Calculated properties

With r²SCAN, we obtain for Ag4MgSc5 (P4/mmm) an atomic volume of 20.6 A^3/atom.
Calculations on CuKS4Sc2 (Cmcm) with r²SCAN yield an atomic volume of 20.2 A^3/atom.
With r²SCAN, we obtain for Ge4Ir3PtSr2 (P-4m2) an atomic volume of 18.9 A^3/atom.
With r²SCAN, we obtain for MgIr (Cmmm) an atomic volume of 15.1 A^3/atom.
With r²SCAN+rVV10, we obtain for BaCu2Te2 (Fddd) an atomic volume of 26.8 A^3/atom.
Calculations on BiCaF5 (C2/c) with r²SCAN yield an atomic volume of 18.6 A^3/atom.
Calculations on AsBaNi (Pnma) with r²SCAN+rVV10 yield an atomic volume of 24.9 A^3/atom.
With r²SCAN, we obtain for Ba4RhGa3 (Pmm2) an atomic volume of 33.8 A^3/atom.
With r²SCAN+rVV10, we obtain for Bi3Sn3Sr2 (P-62m) an atomic volume of 32.5 A^3/atom.
With r²SCAN, we obtain for AlGdGe2Zn (P3m1) an atomic volume of 20.7 A^3/atom.
Calculations on CrPdRh2 (P4/mmm) with r²SCAN yield an atomic volume of 13.8 A^3/atom.
Calculations on CrPt9Zn2 (P4/mmm) with r²SCAN yield an atomic volume of 14.8 A^3/atom.
With r²SCAN, we obtain for Cu4MgNiZn2 (P4/mmm) an atomic volume of 12.5 A^3/atom.
With r²SCAN+rVV10, we obtain for Br5I2Ta (I4mm) an atomic volume of 37.6 A^3/atom.
Calculations on GeLa4NSb (Cmcm) with r²SCAN+rVV10 yield an atomic volume of 28.3 A^3/atom.
Calculations on Br6KMnPu (P-31c) with r²SCAN+U yield an atomic volume of 35.8 A^3/atom.
With r²SCAN, we obtain for L10 GaTi an atomic volume of 15.4 A^3/atom.
Calculations on CoSc4Se (Pnma) with r²SCAN yield an atomic volume of 19.4 A^3/atom.
With r²SCAN+rVV10, we obtain for K6S4Zn (P6_3mc) an atomic volume of 28.2 A^3/atom.
With r²SCAN+U, we obtain for NiO6Sr2Ta (Fm-3m) an atomic volume of 12.1 A^3/atom.
Calculations on La4MgSn12 (Im-3m) with r²SCAN yield an atomic volume of 27.5 A^3/atom.
Calculations on FeMnZn (I4mm) with r²SCAN yield an atomic volume of 13.3 A^3/atom.
Calculations on Ti2NbBi (P4/mmm) with r²SCAN yield an atomic volume of 18.9 A^3/atom.
With r²SCAN, we obtain for Cu2O4Pd (P-1) an atomic volume of 10.5 A^3/atom.
Calculations on AuMoPd6 (P4/mmm) with r²SCAN yield an atomic volume of 15.2 A^3/atom.
With r²SCAN+rVV10, we obtain for C18H16N2O2S2 (P-1) an atomic volume of 9.7 A^3/atom.
With r²SCAN+U, we obtain for IrLiNiO4 (Imma) an atomic volume of 10.8 A^3/atom.
With r²SCAN+rVV10, we obtain for Na2NpS6Sr3 (C2/m) an atomic volume of 24.8 A^3/atom.
With r²SCAN+rVV10, we obtain for Ag2Br6LiPd (P1) an atomic volume of 25.8 A^3/atom.
Calculations on Ag2Cr3NbS8 (P222_1) with r²SCAN yield an atomic volume of 19.3 A^3/atom.
Calculations on Rb2S5U2 (Cmce) with r²SCAN+rVV10 yield an atomic volume of 25.9 A^3/atom.
With r²SCAN, we obtain for O6PmSe2Tl (C2/c) an atomic volume of 16.9 A^3/atom.